First-principles data

FeO8S2Tl in C2/m, no. 12 | r2SCAN+U | spin polarisation of the current along its most favourable direction: 0.0 % | maximum altermagnetic spin splitting: 0.00 eV | average altermagnetic (AM) splitting of opposite-spin bands: 0.000 eV
O in Fmmm | r2SCAN+D4 | net spin moment: 0.00 μB per atom
B3LaO6 in P2_1, no. 4 | HSE06 | computed band gap Eg: 7.22 eV
Ca2MnO6Sb in P2_1/m, no. 11 | r2SCAN+U | spin polarisation of the current along its most favourable direction: 0.0 % | maximum altermagnetic spin splitting: 0.00 eV | average altermagnetic (AM) splitting of opposite-spin bands: 0.000 eV | E(lowest non-altermagnetic order) − E(lowest altermagnetic order): -6.7 meV per magnetic atom